Simulation summary

Crystal & Space group & System & Functional & Remark & Result \\
\hline
monoclinic K$_3$NaAu$_2$Bi$_2$ & Pm & $\mathrm{In_{Au}}$, substituted fraction x = 1/8 & DFT-r2SCAN & - & unit cell dimension a 6.363 Å; b lattice parameter 6.349 Å; lattice parameter c 6.883 Å; relative variation of the volume per atom 0.619 % \\
cubic Be$_3$CuS$_4$ & P$\bar{4}$3m & - & DFT-HSE06 & - & density of electronic states g(E) within roughly 0.4 eV on either side of the Fermi level 0.469 states/eV per atom \\
η-AuSn$_4$(100) surface & Ccce & d$_{slab}$ = 13.1 Å & DFT-r2SCAN & - & work function 4.34 eV \\
orthorhombic In$_2$GaAl$_4$P$_7$ & Imm2 & $\mathrm{Vac_{In}}^{0}$, simulation box of 28 atoms & DFT-HSE06 & doubtful: the moment doesn't fit the electron count, so bands are partly filled on this k-mesh & theoretical maximum gap around the Fermi energy 1.098 eV; theoretical energy gap between occupied and unoccupied states 0.000 eV; total magnetization of the cell 2 μB; largest atomic spin magnetic moment 0.478 μB \\
tetragonal ordered Ba$_{0.75}$Ca$_{0.25}$Mg & P4/mmm & $\mathrm{In_{Mg}}$ (9-fold site), substituted fraction x = 1/16 & DFT-HSE06 & - & ΔE$_{sub}$ -0.93 eV \\
NbPd3 & Pmmn & - & DFT-PBEsol & - & theoretical band gap 0.00 eV \\
In3N2P & P1 & Si substituting for N (site 2 of 4), 1 in 16 & DFT-r2SCAN & - & unit cell dimension a 3.769 Å; b lattice parameter 6.258 Å; lattice parameter c 9.745 Å; relative variation of the volume per atom 1.643 % \\
orthorhombic TaMoS$_2$Se$_2$ & Pmc2$_1$ & 2D sheet, layer count 1 & HSE06+D3(BJ) & doubtful: it includes the strain energy of another functional's geometry & formation energy -0.83 eV per atom \\
HfFeGe & I4/mmm & - & DFT-r2SCAN & - & unit cell dimension a 3.730 Å; lattice parameter c 13.72 Å; density 10.68 g/cm^3; mean NN distance 2.602 Å; minimum interatomic distance 2.549 Å \\
trigonal In$_2$Ga$_2$SeTe$_3$ & P3m1 & - & r2SCAN0 & - & theoretical maximum gap around the Fermi energy 1.391 eV; theoretical energy gap between occupied and unoccupied states 1.391 eV \\
AlB2-type VB$_2$ & - & $\mathrm{N_{i}}^{0}$, simulation box of 24 atoms & DFT (LDA) & - & density of electronic states g(E) within roughly 0.4 eV on either side of the Fermi level 0.412 states/eV per atom \\
monoclinic InAl$_4$P$_2$As$_3$ & Cm & - & PET-OMat-S (machine-learned potential) & - & cell volume per atom 23.4 A^3/atom \\
monoclinic Sc$_2$Ni$_2$GaSi & C2/m & - & MS-B86bl & - & density of electronic states g(E) within roughly 0.4 eV on either side of the Fermi level 0.668 states/eV per atom \\
tetragonal Pt$_3$Pd$_2$ & I4/mmm & - & PET-OMat-S (machine-learned potential) & - & bulk elastic modulus 211 GPa \\
cubic GdAgCu$_4$ & F$\bar{4}$3m & $\mathrm{H_{i}}^{0}$, pure-element reservoirs, 24-atom supercell & PET-OMat-S (machine-learned potential) & - & E$_f$ 0.08 eV \\
orthorhombic TiTe$_5$ & Cmcm & 2D sheet, 2-layer & r2SCAN+D3(BJ) & - & work function 4.45 eV \\
orthorhombic Ca$_2$IrPt$_3$Al$_4$ & C222 & $\mathrm{Ga_{Al}}$ (site 1 of 3), substituted fraction x = 1/12 & DFT-r2SCAN & - & unit cell dimension a 5.992 Å; b lattice parameter 5.995 Å; lattice parameter c 10.25 Å; average nearest-neighbor distance at the 4-coordinate dopant site 2.541 Å; relative variation of the volume per atom 0.048 % \\
monoclinic Hg$_2$Zn$_8$S$_2$Te$_5$Se$_3$ & C2 & - & PET-MAD-S 1.6 (machine-learned potential) & - & bulk elastic modulus 53 GPa \\
tetragonal CaFAt & P4/nmm & - & HSEsol & - & theoretical band gap 3.81 eV \\
enargite-type Cu$_3$SbS$_4$ & - & - & r2SCAN+D4+SOC & - & density of electronic states g(E) within roughly 0.4 eV on either side of the Fermi level 0.206 states/eV per atom \\
Mg2CoAl3 & P63/mmc & neutral Mg vacancy, 36-atom cell, from the pure elements & DFT-r2SCAN & - & E$_f$ 1.79 eV \\
orthorhombic Ag$_2$CdSiS$_4$ & Pmn2$_1$ & $\mathrm{Ta_{Cd}}$, substituted fraction x = 1/4 & DFT (LDA) & doubtful & total magnetization of the cell 0.150 μB; largest atomic spin magnetic moment 0.042 μB \\
palmierite-type Ba$_3$V$_2$O$_8$ & - & $\mathrm{Pt_{V}}$, substituted fraction x = 1/4 & DFT-PBEsol & - & total magnetization of the cell 1 μB; largest atomic spin magnetic moment 0.300 μB \\
tetragonal In$_2$GaAsSb$_2$(100) surface & I$\bar{4}$m2 & d$_{slab}$ = 8.8 Å & DFT-r2SCAN & - & surface energy σ 0.49 J m⁻² \\